Compound; Symmetry; System; Functional; Result
Ag1 Au1 Pd2 Sn4; P3̄m1, #164; under uniaxial strain of +1% in the [0001] direction; r2SCAN; mean atomic volume 21.5 Å^3/atom
C1 Si5; P2/m, #10; under biaxial strain of -2.25% in the (001) plane; GFN1-xTB (tight binding); "electronic DOS in a window of about ±0.4 eV centered on the Fermi energy 0.173 states/eV per atom; elastic strain energy 12.48 meV/atom; average of the two in-plane principal stresses (tension taken as positive) -4.998 GPa"
Co3Pt4Cu5; P3m1; on the lattice of Co3Ag4Cu5; TM; "electronic DOS in a window of about ±0.4 eV centered on the Fermi energy 0.745 states/eV per atom; spin polarisation in the vicinity of the Fermi level -31.89 %; largest atomic spin magnetic moment 1.952 μ_B"
Al1 Ga1 Mg4 Pd2; P6̄2m, #189; -; PET-MAD-S 1.6 (machine-learned potential); bulk modulus K 80 GPa
Al1 Ca4 Ga1 Ir2 Ni2; C2, #5; -; r2SCAN; electronic DOS in a window of about ±0.2 eV centered on the Fermi energy 0.519 states/eV per atom
Al2 Au6 Cu1; C2/m, #12; +3.6% biaxial strain parallel to (001), zero out-of-plane strain; r2SCAN; "electronic DOS in a window of about ±0.2 eV centered on the Fermi energy 0.300 states/eV per atom; elastic strain energy 29.11 meV/atom; average of the two in-plane principal stresses (tension taken as positive) 7.035 GPa"
Se4 W3; P6₃/m, #176; -; r2SCAN; bulk modulus K 69 GPa
Co1 Fe2 Ni2 Pt3; R3m, #160; -; PBEsol; net magnetization 1.18 μB/atom